1. Pd2Ni2Ti2HfAs4 (Pm, no. 6): r²SCAN DOS(E_F) (with SOC) 0.16 per eV per atom
2. Zr2HfSc2 (Cmcm, no. 63): r²SCAN C44 44.9 GPa, C55 48.3 GPa, C66 45.2 GPa